With DFT-PBEsol, we obtain for the band of the Si-C stretch of CH bonded to C and Si (mixed with the motion of the slab's own bonds; 2 modes per cell) at the reacting site after the step C2H2(g) → C2H2* (at the two atoms of one dimer (bare Si and bare Si)) on otherwise H-passivated Si(001)-(2×1) surface (2.4 nm² cell) (remark: not checked against measurements; the product may have lower forms) an out-of-plane IR intensity per cell of 4.8 km/mol.
With DFT-PBEsol, we obtain for the band of the bend of OH bonded to Si (the highest in wavenumber of 4 such; one mode per cell) at the reacting site before the step O-H* + SiMe2(NMe2)2 → O-SiMe(NMe2)2* + CH4 on amorphous SiO₂ slab bearing 4.1 OH per square nanometer of surface (1.5 nm² cell) (remark: not checked against measurements; one small patch, and a learned potential made the glass; rough, from few k-points) an IR intensity per cell summed over both in-plane directions of 200 km/mol.
With rev-vdW-DF2, we obtain for the band of the symmetric C-H stretch of CH3 bonded to N (mixed with the C-H stretch of CH2 bonded to C and N; one mode per cell) at the reacting site after the step N-H* + Hf(NEtMe)4 → N-Hf(NEtMe)3* + HNEtMe on β-Si₃N₄(0001) surface terminated with 6.0 NH₂ and 6.0 NH per nm² (1.5 nm² cell) (remark: not checked against measurements; the product may have lower forms) an out-of-plane IR intensity per cell of 80 km/mol.